## PbAl2O4 (space group #40)
r2SCAN results
ρ: 5.47 g/cm3
energy above the lowest-energy combination of other phases: 18 meV/atom
cohesive energy: 5.75 eV/atom
measured: PbAl2O4 (P21): density 5640 kg/m³

## AgGa(SeO3)2 (space group #164)
r2SCAN results
ρ: 4.50 g/cm3
energy above the lowest-energy combination of other phases: 65 meV/atom
cohesive energy: 3.76 eV/atom